Computed values

InAlS2 (space group C2/m, monoclinic) by hybrid DFT (HSE06) => lowest optical phonon at the zone centre (negative if imaginary) 48.03 cm⁻¹
TiRu2RhAl2 (space group P4mm, tetragonal) by DFT (r2SCAN) => resistivity times mean free path, ρλ (along c) 13.45 10⁻¹⁶ Ω m²
RbKH2 (space group R3m, rhombohedral) by DFT (PBEsol) => static dielectric constant 7.7
Cs2Li4BiSb (space group Pmm2, orthorhombic) by DFT (r2SCAN) => lowest optical phonon at the zone centre (negative if imaginary) 31.63 cm⁻¹
tetragonal scheelite bismuth orthovanadate by DFT (PBEsol) => lowest optical phonon at the zone centre (negative if imaginary) 69.78 cm⁻¹
baddeleyite-type NbNO (space group P21/c, monoclinic) by DFT (r2SCAN) => highest zone-centre vibration of the computed cell 808.9 cm⁻¹
SnPtS2SeTe (space group Cm, monoclinic) by r2SCAN+D3(BJ) => volume 23.4 Å³ per atom
Na2LaTlI6 (space group R3, rhombohedral), 1 GPa by hybrid DFT (HSE06) => computed band gap 3.77 eV